First-principles data

1. orthorhombic vanadium(III) orthophosphate in #63: r2SCAN+U mean Bader charge on vanadium atoms 2.04 e, mean Bader charge on phosphorus atoms 3.89 e, mean Bader charge on oxygen atoms -1.48 e
2. AuLa4Te3 in #65: r2SCAN+rVV10 mean Bader charge on lanthanum atoms 1.54 e, mean Bader charge on gold atoms -1.91 e, mean Bader charge on tellurium atoms -1.41 e
3. MnTl3NaCl6 in #167: r2SCAN+U+rVV10 mean Bader charge on sodium atoms 0.88 e, mean Bader charge on thallium atoms 0.76 e, mean Bader charge on manganese atoms 1.44 e, mean Bader charge on chlorine atoms -0.77 e
4. CuMgAs2 in #69: DFT (r2SCAN) mean Bader charge on magnesium atoms 1.64 e, mean Bader charge on copper atoms 0.02 e, mean Bader charge on arsenic atoms -0.83 e
5. YZrAs2 in R-3m: DFT (r2SCAN) mean Bader charge on yttrium atoms 1.75 e, mean Bader charge on zirconium atoms 1.74 e, mean Bader charge on arsenic atoms -1.75 e
6. Ag2CaSrP2 in #164: DFT (r2SCAN) mean Bader charge on strontium atoms 1.45 e, mean Bader charge on calcium atoms 1.46 e, mean Bader charge on silver atoms -0.21 e, mean Bader charge on phosphorus atoms -1.24 e
7. Al5Co6Ge in #65: DFT (r2SCAN) mean Bader charge on cobalt atoms -1.66 e, mean Bader charge on aluminum atoms 2.02 e, mean Bader charge on germanium atoms -0.15 e
8. CuLaSb2 in #129: r2SCAN+rVV10 mean Bader charge on lanthanum atoms 1.50 e, mean Bader charge on copper atoms -0.09 e, mean Bader charge on antimony atoms -0.71 e
9. Sc2NbFe9 in R-3m: DFT (r2SCAN) mean Bader charge on scandium atoms 1.45 e, mean Bader charge on niobium atoms 1.06 e, mean Bader charge on iron atoms -0.44 e
10. RuLaGeO in #129: r2SCAN+rVV10 mean Bader charge on lanthanum atoms 1.99 e, mean Bader charge on ruthenium atoms -0.47 e, mean Bader charge on germanium atoms -0.15 e, mean Bader charge on oxygen atoms -1.36 e
11. Rh6SrP4 in #187: DFT (r2SCAN) mean Bader charge on strontium atoms 1.34 e, mean Bader charge on rhodium atoms -0.09 e, mean Bader charge on phosphorus atoms -0.20 e
12. MgTlLiBr4 in #11: r2SCAN+rVV10 mean Bader charge on lithium atoms 0.90 e, mean Bader charge on thallium atoms 0.73 e, mean Bader charge on magnesium atoms 1.69 e, mean Bader charge on bromine atoms -0.83 e
13. C30H26Cu3N4O10 in #2: r2SCAN+rVV10 mean Bader charge on nitrogen atoms -0.85 e, mean Bader charge on hydrogen atoms 0.14 e, mean Bader charge on copper atoms 1.20 e, mean Bader charge on carbon atoms 0.27 e, mean Bader charge on oxygen atoms -1.19 e
14. Cu4Ba3As4 in #12: DFT (r2SCAN) mean Bader charge on barium atoms 1.30 e, mean Bader charge on copper atoms -0.02 e, mean Bader charge on arsenic atoms -0.95 e
15. MnCu2NaBr6 in #15: r2SCAN+U+rVV10 mean Bader charge on sodium atoms 0.86 e, mean Bader charge on copper atoms 0.70 e, mean Bader charge on manganese atoms 1.36 e, mean Bader charge on bromine atoms -0.60 e
16. ZrTiCuGa in F-43m: DFT (r2SCAN) mean Bader charge on zirconium atoms 1.24 e, mean Bader charge on titanium atoms 1.09 e, mean Bader charge on copper atoms -1.00 e, mean Bader charge on gallium atoms -1.33 e